Calculated properties

| formula | space group | case | method | remark | enthalpy of formation [eV/atom] | experiment |
|---|---|---|---|---|---|---|
| La<sub>2</sub>CoIr<sub>3</sub>B<sub>4</sub>C<sub>2</sub> | P4<sub>2</sub>/nnm | - | MACE-MPA-0 (machine-learned potential) | - | -0.55 | - |
| Pd<sub>10</sub>SeS<sub>7</sub> | P1 | - | SevenNet-0 (machine-learned potential) | - | -0.31 | - |
| Ti<sub>8</sub>Ir<sub>3</sub>Ag | P4/mmm | - | r2SCAN meta-GGA | - | -0.60 | - |
| Mn<sub>2</sub>Fe<sub>3</sub>Sn<sub>3</sub> | Pmmm | - | r2SCAN meta-GGA | doubtful: it includes the strain energy of another functional's geometry | 0.20 | - |
| Sb<sub>4</sub>Te<sub>3</sub> | R-3m | - | optPBE-vdW | - | -0.09 | - |
| SnTaPt<sub>2</sub>Se<sub>8</sub> | P2/m | - | rVV10 | - | -0.38 | - |
| Cd<sub>4</sub>ZnO<sub>5</sub> | R3m | - | SCAN | doubtful: it includes the strain energy of another functional's geometry | -1.23 | - |
| RuIn<sub>2</sub> | P4/mmm | - | r2SCAN+rVV10 | doubtful: it includes the strain energy of another functional's geometry | -0.15 | - |
| Ga<sub>4</sub>Al<sub>3</sub>N<sub>7</sub> | R3m | - | PET-OMat-S (machine-learned potential) | - | -0.55 | - |
| Ta7Rh6 | R-3m | - | DFT (PBEsol) | - | -0.43 | - |
| Mn<sub>2</sub>Pt<sub>3</sub>Zn | P-3m1 | - | DFT (PBEsol) | not the ground state | -0.33 | - |
| MgSnCl<sub>6</sub> | P312 | - | WC | - | -1.26 | - |
| wurtzite zinc sulphide | - | starting prototype: wurtzite | r2SCAN meta-GGA | - | -0.98 | ZnS (phase not stated): formation enthalpy -206 kJ/mol (298 K) |
| YbCoIn5 | P4/mmm | - | DFT (PBEsol) | - | -0.28 | - |
| CrNi2Ga | Pm-3m | - | r2SCAN meta-GGA | not the ground state; doubtful: it includes the strain energy of another functional's geometry | -0.12 | - |
| K<sub>4</sub>ZnAsP | R3m | - | r2SCAN meta-GGA | - | -0.56 | - |
| AgCu<sub>8</sub>In<sub>3</sub> | R3m | - | DFT (PBEsol) | - | -0.01 | - |
| Y3AgO | P4/mbm | - | LAK | doubtful: it includes the strain energy of another functional's geometry | -1.29 | - |
| Cu<sub>2</sub>CdSnO<sub>4</sub> | Imm2 | - | DFT (PBEsol) | not the ground state; doubtful | -0.74 | - |
| Mg2Cd3S3Te2 | R3m | - | PET-OMAD-S (machine-learned potential) | - | -0.73 | - |
| V2Pt3S3Se7 | P3m1 | - | r2SCAN+D3(BJ) | - | -0.61 | - |
| Cr2N | P42/mnm | - | HSE06 hybrid DFT | - | 0.48 | Cr2N (P-31m): formation enthalpy -125.52 kJ/mol (single crystal, 298.15 K, adopted from combustion calorimetry and nitrogen equilibrium pressures) |
| AgCu<sub>2</sub>Sn<sub>4</sub> | R-3m | - | r2SCAN meta-GGA | - | 0.07 | - |
| LaPdSn<sub>2</sub> | Cmcm | - | PET-OMAD-S (machine-learned potential) | - | -0.83 | - |